First-principles data

crystal, space group, theory, electron effective mass [mₑ]
Zn2SnGeS6, R3, r2SCAN+D3(BJ), 0.18